Calculated properties

[r2SCAN] M'-type yttrium orthotantalate, neutral Ta vacancy, 24-atom simulation cell: net spin moment of the cell = 5 μB, largest spin moment on one atom = 1.082 μB
[WC] ZrSi5N8 (I-4), Bi substitutional on Si (site 1 of 2), on 1 of 10 sublattice sites (remark: doubtful): net spin moment of the cell = 0.333 μB, largest spin moment on one atom = 0.059 μB
[optB86b-vdW] In2SeS, Sb substitutional on Se in a sheet, on 1 of 8 sublattice sites: net spin moment of the cell = 1 μB, largest spin moment on one atom = 0.173 μB
[PBE] InGaAl5As7 (P1), neutral As vacancy (site 3 of 7), 28-atom cell (remark: doubtful): net spin moment of the cell = 0.164 μB, largest spin moment on one atom = 0.023 μB